Computed values

r2SCAN meta-GGA gives HgNa$_2$O$_2$ in I4/mmm, tetragonal a calculated minimum direct band gap of 2.18 eV. r2SCAN meta-GGA gives CsGdTe4 in P4/nbm a G-modulus of 16.2 GPa and a Young modulus of 41 GPa. vdW-DF3-opt2 gives AuHg$_2$AgO$_4$ in P-1, triclinic a net magnetic moment μ of 0.0 Bohr magnetons per atom. r2SCAN meta-GGA gives HfPdGa in Pnma a net magnetic moment μ of 0.0 Bohr magnetons per atom. r2SCAN meta-GGA predicts that Mo$_2$VNbB$_4$ in Amm2, orthorhombic has a volumetric mass density of 7.67 g/cc, an energy relative to competing phases of 17 meV/atom, an E$_{coh}$ of 6.59 eV atom⁻¹ and an electronic density of states at the Fermi level N(E$_F$) of 0.44 per eV per atom. DFT (PBE) gives Os$_2$GdB$_2$ in Fddd, orthorhombic a bulk modulus B$_0$ of 197 GPa. In experiments on VH2 (Fm-3m), the density is 4.51 g/cm³ and the cohesive energy is 3.42 eV per atom. r2SCAN meta-GGA gives fluorite-type VH$_2$ (spin-unpolarized) a volumetric mass density of 4.79 g/cc, an E$_{coh}$ of 3.35 eV atom⁻¹ and an electronic density of states at the Fermi level N(E$_F$) of 0.44 per eV per atom. r2SCAN+U gives Cs2FeO(AsO4) in C2221 a calculated energy gap of 3.3 eV. PBEsol+DMFT on the frontier bands at 600 K, paramagnetic gives TcK$_2$Cl$_6$ in Fm-3m, cubic (kelvin: 600) a band gap in the paramagnetic state (frontier-band DMFT) of 4.6 eV, a paramagnetic-state persistent on-site moment (one Cartesian component) from dynamical mean-field theory on the frontier bands of 3 Bohr magnetons and an instantaneous on-site magnetic moment along a single axis from dynamical mean-field theory applied to the frontier bands of 3 Bohr magnetons. r2SCAN meta-GGA predicts that MnCo2Ga5 in P42/mmc has a net magnetic moment μ of 0.8 Bohr magnetons per atom. r2SCAN+D4 gives C$_5$N$_4$Cl$_8$ in P-4, tetragonal a formation energy per atom of 0.2 eV atom⁻¹. r2SCAN+rVV10 gives LaOI in R-3m a bulk modulus B$_0$ of 34 GPa. r2SCAN meta-GGA gives Ti2Fe2GeSi in Pmc21 a formation energy per atom of -0.6 eV atom⁻¹. r2SCAN meta-GGA predicts that Ca2FeO3Br in P4/nmm has a maximum local moment m$_{max}$ of 3.60 Bohr magnetons, a net magnetization of 0.00 T and an energy by which FM order is favored over the best competing order of -276 meV per magnetic atom. r2SCAN meta-GGA gives Sn$_3$MgCs$_2$O$_8$ in R-3m, rhombohedral a net magnetic moment μ of 0.0 Bohr magnetons per atom. r2SCAN meta-GGA predicts that LiBaP7 in P-1 has a volumetric mass density of 2.37 g/cc, an energy relative to competing phases of 47 meV/atom and an E$_{coh}$ of 3.54 eV atom⁻¹.